First-principles data

Formula	Space group	Method	Minimum center-to-center spacing of two waveguides at a wavelength of 1550 nm [nm]
rhombohedral ordered Ga0.5Al0.5Sb	R3m	MPB, on r2SCAN with the gap of HSE06	969